First-principles data

DFT (PBEsol) run on HfMoN2 (P-3m1, no. 164) (remark: doubtful) finished: density of states within about 0.2 eV of the Fermi level = 0.406 states/eV per atom
HSE06@PBE run on CuPt-ordered InGaP2, -3.6% (10-10) biaxial strain finished: computed smallest direct gap = 1.186 eV [expt.: unstrained Ga0.5In0.5P (CuPt-ordered, R3m): band gap = 1.85 eV (298 K, ordered alloy, smallest gap observed)]
DFT (r2SCAN) run on InAlPSb (R3m, no. 160), +2% (0001) biaxial strain finished: strain normal to the (0001) plane = -1.012 %
HSE06@PBE run on MgZnHf2O6 (R3, no. 146), +1% (11-20) biaxial strain finished: computed band gap = 5.98 eV